First-principles data

crystal & symmetry & method & remark & energy of formation [eV per atom] \\
\hline
La2TaNbO8 & Cm & r2SCAN+D3(BJ) & doubtful: it includes the strain energy of another functional's geometry & -3.5 \\